DFT results

crystal & space group & case & theory & remark & result \\
\hline
HfO2 & Pca21 & F on O's site next to Zr on Hf's site & HSE & - & binding energy (> 0 is attractive) for F_O^{1+} + Zr_Hf^{0} ⇌ (F_O–Zr_Hf)^{1+} 0.00 eV; binding energy (> 0 is attractive) for F_O^{0} + Zr_Hf^{0} ⇌ (F_O–Zr_Hf)^{0} 0.33 eV \\
β-gallium sesquioxide & C2/m & nearest-neighbor Zn_Ga–C_O pair & PBE0 & the host may rearrange around C_O–Zn_Ga(+5); C_O–Zn_Ga(+5) may not be converged & binding energy (> 0 is attractive) for C_O^{4+} + Zn_Ga^{1+} ⇌ (C_O–Zn_Ga)^{5+} 4.12 eV \\
α-quartz silicon(IV) oxide & - & nearest-neighbor F_i–C_O pair & PBE0 & C_O–F_i can rearrange into a lower defect; F_i can rearrange into a lower defect & binding energy (> 0 is attractive) for C_O^{2+} + F_i^{1-} ⇌ (C_O–F_i)^{1+} 4.96 eV; binding energy (> 0 is attractive) for C_O^{0} + F_i^{0} ⇌ (C_O–F_i)^{0} 4.45 eV; binding energy (> 0 is attractive) for C_O^{0} + F_i^{1-} ⇌ (C_O–F_i)^{1-} 0.91 eV \\
monoclinic zirconium(IV) oxide & - & nearest-neighbor N_O–F_O pair & PBE0 & - & binding energy (> 0 is attractive) for F_O^{1+} + N_O^{2+} ⇌ (F_O–N_O)^{3+} -0.23 eV; binding energy (> 0 is attractive) for F_O^{1+} + N_O^{1-} ⇌ (F_O–N_O)^{0} 0.31 eV; binding energy (> 0 is attractive) for F_O^{0} + N_O^{1-} ⇌ (F_O–N_O)^{1-} 0.19 eV \\
alpha-aluminum(III) oxide & - & nearest-neighbor Mg_Al–Ca_Al pair & HSE & the host may rearrange around Ca_Al–Mg_Al(+2) & binding energy (> 0 is attractive) for Ca_Al^{1+} + Mg_Al^{1+} ⇌ (Ca_Al–Mg_Al)^{2+} 0.85 eV \\
gallium mononitride & - & nearest-neighbor Li_Ga–B_Ga pair & HSE & the host may rearrange around B_Ga–Li_Ga(+2) & binding energy (> 0 is attractive) for B_Ga^{1+} + Li_Ga^{1+} ⇌ (B_Ga–Li_Ga)^{2+} 0.96 eV \\
monoclinic hafnium zirconate & Pc & nearest-neighbor H_i–Sr_Hf pair, atomically ordered alloy & PBE0 & the host may rearrange around Sr_Hf–H_i(+2); the host may rearrange around Sr_Hf(+1) & binding energy (> 0 is attractive) for Sr_Hf^{1+} + H_i^{1+} ⇌ (Sr_Hf–H_i)^{2+} 0.21 eV \\